Calculated properties

RPBE gives a single Mo adatom on W(110) with Ru in a quarter of its top layer (remark: the same calculation in r2SCAN+rVV10 missed its lab check on metal adatoms; the added element's arrangement is assumed) an adsorption energy from the free atom (negative if bound) of -4.924 eV.

PBEsol gives a lone Zn adatom on a single pseudomorphic Zn layer supported on Cu(111) (remark: the same calculation in r2SCAN+rVV10 missed its lab check on metal adatoms; the added element's arrangement is assumed) an adsorption energy from the free atom (negative if bound) of -0.547 eV.

PBEsol gives an individual Rh ad-atom on Rh(111) whose topmost layer has one in four atoms replaced by Pt (remark: the same calculation in r2SCAN+rVV10 missed its lab check on metal adatoms; functionals disagree on its spin; the added element's arrangement is assumed) an adsorption energy from the free atom (negative if bound) of -4.880 eV.

r2SCAN+rVV10 gives a single N adatom on the adsorbate-free Ti-terminated TiN(111) face (remark: not checked against measurements; the program warned about an electronic state; the slab's magnetism may be an artefact) an adsorption energy from the free atom (negative if bound) of -7.650 eV.